r²SCAN gives fcc Cu Σ11 (332)[1-10] symmetric tilt grain boundary containing Mg solute (solute coverage of one atom per 1.20 nm²) (remark: only its sign was checked against measurements) a change in Griffith work of interfacial separation per solute atom (Rice-Wang, negative if embrittling), solute at the energetically preferred site on either fracture surface of -0.27 eV and a segregation-induced change in ideal work of fracture per unit area, solute at its most stable site on either fracture surface of -0.04 J/m^2.
GGA-PBEsol predicts that As substituting for Si at the metastable form of the coincidence interface of Si-terminated NiSi2(111) with O-terminated α-quartz SiO2(0001) (1 solute per 0.88 nm², 7:4 surface unit cell match, twist angle 19.1°, SiO2 strain 2.4% and 2.4%) (remark: the same calculation in r2SCAN missed its lab check; an idealized interface, with no sites tried inside the SiO2; the partner has distorted; the clean interface may be only metastable; the fracture surfaces are metastable; the conductor would break within itself first; the bare oxygen-rich face may have a lower form) has a ΔW_sep per solute atom (Rice-Wang), solute on the NiSi2 fracture surface, negative for embrittlement of -0.55 eV.